Pd2Ni2GeTa [P4mm]
functional: DFT-LDA
remark: doubtful: it includes the strain energy of another functional's geometry
energy of formation: -0.23 eV per atom